Formula & Space group & Case & Method & Remark & Result \\
\hline
Al3V2 & C2/m & - & HSE & - & lowest ω_opt(Γ) (< 0 if imaginary) 192.2 cm-1 \\
VSe & P63/mmc & -2.4% biaxial strain in the (0001) plane & HSE & not the ground state; without LO-TO splitting & top zone-centre optical mode 265 cm-1 \\
Ga4NP2As & Cm & +2.4% biaxial strain in the (001) plane, other dimensions held & SevenNet-0 (machine-learned potential) & - & lowest ω_opt(Γ) (< 0 if imaginary) 56.92 cm-1 \\
Ga2AlK3Sb3H3 & Cm & - & r2SCAN+D4 & - & average electronic part of the relative permittivity 7.069; directionally averaged long-wavelength refractive index 2.659 \\
CdPd5 & P2/m & - & HSEsol & - & computed energy band gap 0.00 eV \\
HgSnCs2Br6 & R-3 & +2.4% (0001) biaxial strain & MACE-MPA-0+D3(BJ) (machine-learned potential) & - & volume 37.7 Å³/atom \\
Ru2WNbTa2 & Cmmm & - & HSE & - & ΔE_f -0.42 eV atom⁻¹ \\
Ti5Mg & P-6m2 & pressure: 10 GPa & EAM (force field) & without LO-TO splitting & top zone-centre optical mode 363 cm-1 \\
ordered Cs1.5Rb0.5AuBi & Pm & - & GGA-PBEsol & - & conduction-band effective mass 0.22 m0 \\
GaY4Si3 & Cm & - & PET-OMat-S (machine-learned potential) & - & volume 22.3 Å³/atom \\
SnGe3O6 & R3 & at 1 GPa & SCAN0 & - & computed energy band gap 4.74 eV \\
KInSe & Cmcm & - & HISS & - & computed E_g (direct) 0.762 eV; harmonic mean of the directional hole effective masses 0.133 m0 \\
Ti4N3 & R-3m & - & PET-MAD-S 1.6 (machine-learned potential) & doubtful: the cell is unstable against strain in DFT & elastic stiffness constant C44 99.26 GPa; Poisson's ratio from the Hill-averaged bulk and shear moduli 0.263; isotropic aggregate V_P 8.416 km/s; v_t (polycrystal) 4.770 km/s; θ_D from elastic constants 715.7 K \\
ordered ReSTe0.25Se0.75 & R3m & - & GGA-PBEsol & - & density of states within about 0.4 eV of the Fermi energy 0.149 states/eV per atom; shear modulus (VRH average) 51.93 GPa; Young's modulus E in the Hill approximation 131.1 GPa; highest Γ-point phonon frequency of the simulation cell 460.1 cm-1; energy of mixing ΔE_mix (reference states: ReSTe and ReSSe, both in space group F-43m) 7.987 meV atom⁻¹; Poisson's ratio from the Hill-averaged bulk and shear moduli 0.262 \\
ZnAuTi4 & P4/mmm & - & vdW-DF3-opt2 & - & computed energy band gap 0.00 eV \\
SnSrN & P4/nmm & - & rVV10 & - & density of states within about 0.2 eV of the Fermi energy 0.216 states/eV per atom \\